We ran DFT (r2SCAN) on Ti4Mn4Si7 (space group I4/mmm) and found that its largest atomic moment is 1.93 μB, its magnetisation is 0.00 T, its size of the spin polarisation at Fermi level is 0.00 % and its lead of parallel spins over the best other order is -28 meV per magnetic atom.